When neutral antisite silicon on the tin sublattice (SiSn) (next to 1 C) in Sn₂Si₄C₃Ge₃ (Pm, No. 6) (24-atom supercell) is calculated with vdW-DF2, the DOS within ~0.4 eV of E_F is 0.223 states/eV per atom.
We ran DFT (r2SCAN) on a substitutional germanium impurity at the phosphorus site (GeP) (next to 3 Al and 1 In) in InAl₅N₃P₃ (P3m1, No. 156) (sublattice concentration 1/12) and found that its DOS within ~0.4 eV of E_F is 0.080 states/eV per atom.
We ran revTPSS on SrPd (P21/m) and found that its DOS within ~0.4 eV of E_F is 0.361 states/eV per atom.
We ran DFT (r2SCAN) on ordered HfZr₀.₅Ti₁.₅In (Fmmm, No. 69) and found that its DOS within ~0.4 eV of E_F is 1.055 states/eV per atom and its energy of mixing ΔE_mix (reference states: HfTi₂In and HfZr₂In, both in space group P4/mmm) is 16.38 meV/atom.